DFT (r2SCAN) run on amorphous 1:3:6 indium-gallium-zinc oxide, Ga atom (bonded to 4 O; 2.88 Å from the defect) at an O vacancy holding one H (charge +1; as H on metal; the missing O was bonded to 1 Ga and 3 Zn; nearest metals Zn at 1.7 Å, Zn at 1.9 Å, Zn at 2.2 Å, Ga at 2.9 Å and Zn at 2.9 Å) (remark: such values missed their lab check; a learned potential made the glass) finished: C_Q(⁷¹Ga) = 37.7 MHz, EFG asymmetry parameter η = 0.51
DFT (r2SCAN) run on amorphous 2:3:1 indium-gallium-zinc oxide, Ga atom (bonded to 5 O; 3.50 Å from the defect) (the higher in coupling of 2 such) at an O vacancy (charge 0; the missing O was bonded to 1 In and 2 Ga; nearest metals Ga at 1.5 Å, Ga at 1.5 Å, In at 2.3 Å, Ga at 2.7 Å and Ga at 3.5 Å) (remark: such values missed their lab check; a learned potential made the glass) finished: C_Q(⁷¹Ga) = -11.2 MHz, EFG asymmetry parameter η = 0.64
DFT (r2SCAN) run on InGaZnO4 (amorphous, quench rate = 270 K/ps), Ga atom (bonded to 4 O; 3.88 Å from the defect) at an O vacancy holding one H (charge +1; as H on metal; the missing O was bonded to 1 Ga and 3 Zn; nearest metals Ga at 1.8 Å, Zn at 2.1 Å, Zn at 2.3 Å, Zn at 2.8 Å and Zn at 2.9 Å) (remark: such values missed their lab check; a learned potential made the glass; the sign means little, as η is near 1) finished: C_Q(⁷¹Ga) = 10.3 MHz, EFG asymmetry parameter η = 0.96
DFT (r2SCAN) run on a-GaZnO (Ga:Zn = 1:5), Ga atom (bonded to 4 O; 3.98 Å from the defect) at an O vacancy holding one H (charge -1; as H on metal; the missing O was bonded to 1 Ga and 3 Zn; nearest metals Zn at 1.4 Å, Zn at 1.9 Å, Zn at 2.0 Å, Ga at 2.3 Å and Zn at 3.3 Å) (remark: such values missed their lab check; a learned potential made the glass; it may ionize in a larger cell; metals trap two of the electrons, and in HSE06 such forms are almost never as stable as charge +1; the sign means little, as η is near 1) finished: C_Q(⁷¹Ga) = 18.4 MHz, EFG asymmetry parameter η = 0.90
DFT (r2SCAN) run on a-InGaO (In:Ga = 1:1), Ga atom (bonded to 5 O; 2.16 Å from the defect) at an O vacancy holding one H (charge +1; as H on metal; the missing O was bonded to 1 In and 2 Ga; nearest metals Ga at 1.8 Å, Ga at 2.2 Å, In at 2.5 Å, Ga at 2.8 Å and In at 3.6 Å) (remark: such values missed their lab check; a learned potential made the glass) finished: C_Q(⁷¹Ga) = 28.4 MHz, EFG asymmetry parameter η = 0.71
LAK on r²SCAN geometries run on amorphous In-Ga oxide (In:Ga = 1:5), Ga atom (bonded to 5 O; 3.37 Å from the defect) at interstitial H (charge -1; as a hydroxyl; nearest metals Ga at 2.6 Å, Ga at 2.6 Å, In at 2.8 Å, Ga at 3.1 Å and Ga at 3.1 Å) (remark: such values missed their lab check; a learned potential made the glass; metals trap two of the electrons, and in HSE06 such forms are almost never as stable as charge +1) finished: C_Q(⁷¹Ga) = 16.0 MHz
LAK on r²SCAN geometries run on a-InGaO (In:Ga = 3:1), Ga atom (bonded to 6 O; to 5 O without the defect; 2.59 Å from the defect) at an O vacancy holding two H (charge +2; as one H on metal and a hydroxyl; the missing O was bonded to 3 In; nearest metals In at 1.8 Å, In at 2.2 Å, In at 2.3 Å, In at 3.7 Å and In at 3.7 Å) (remark: such values missed their lab check; a learned potential made the glass) finished: C_Q(⁷¹Ga) = 17.5 MHz
DFT (r2SCAN) run on amorphous 1:2:1 indium-gallium-zinc oxide, Ga atom (bonded to 4 O; 3.08 Å from the defect) at an O vacancy holding one H (charge -1; as H on metal; the missing O was bonded to 1 In and 2 Ga; nearest metals In at 1.6 Å, Ga at 1.7 Å, Ga at 2.0 Å, Zn at 3.4 Å and In at 3.8 Å) (remark: such values missed their lab check; a learned potential made the glass; metals trap two of the electrons, and in HSE06 such forms are almost never as stable as charge +1) finished: C_Q(⁷¹Ga) = -18.6 MHz, EFG asymmetry parameter η = 0.73
LAK on r²SCAN geometries run on a-GaZnO (Ga:Zn = 1:1), Ga atom (with a share of the trapped electrons; neighbours O at 1.82, 1.88 and 1.91 Å; nearest metal Zn at 2.57 Å; 1.77 Å from the defect) at an O vacancy (charge 0; the missing O was bonded to 2 Ga and 2 Zn; nearest metals Zn at 1.7 Å, Ga at 1.8 Å, Ga at 1.8 Å, Zn at 2.6 Å and Zn at 3.1 Å) (remark: such values missed their lab check; a learned potential made the glass) finished: C_Q(⁷¹Ga) = -11.3 MHz, EFG asymmetry parameter η = 0.61
DFT (r2SCAN) run on amorphous In-Ga-Zn oxide (In:Ga:Zn = 4:2:3), Ga atom (bonded to 4 O; 3.69 Å from the defect) at an O vacancy holding one H (charge -1; as H on metal; the missing O was bonded to 2 In and 2 Ga; nearest metals In at 1.5 Å, Zn at 1.7 Å, In at 2.3 Å, Ga at 2.8 Å and Ga at 3.7 Å) (remark: such values missed their lab check; a learned potential made the glass; metals trap two of the electrons, and in HSE06 such forms are almost never as stable as charge +1; the sign means little, as η is near 1) finished: C_Q(⁷¹Ga) = -17.8 MHz, EFG asymmetry parameter η = 0.96
LAK on r²SCAN geometries run on amorphous 1:3:2 indium-gallium-zinc oxide, Ga atom (bonded to 4 O; 3.50 Å from the defect) at an O vacancy holding two H (charge 0; as two H on metals; the missing O was bonded to 1 Ga and 3 Zn; nearest metals Ga at 1.8 Å, Zn at 2.0 Å, Zn at 2.2 Å, Zn at 2.2 Å and Ga at 3.0 Å) (remark: such values missed their lab check; a learned potential made the glass) finished: C_Q(⁷¹Ga) = -14.0 MHz
LAK on r²SCAN geometries run on Ga2O3 (amorphous), Ga atom (neighbours O at 1.87, 1.88, 2.09 and 2.10 Å; H at 1.62 Å; nearest metal Ga at 3.03 Å; 1.62 Å from the defect) at an O vacancy holding two H (charge 0; as two H on metals; the missing O was bonded to 3 Ga; nearest metals Ga at 1.8 Å, Ga at 1.8 Å, Ga at 2.5 Å, Ga at 3.1 Å and Ga at 3.5 Å) (remark: such values missed their lab check; a learned potential made the glass; the sign means little, as η is near 1) finished: C_Q(⁷¹Ga) = 16.2 MHz, EFG asymmetry parameter η = 0.93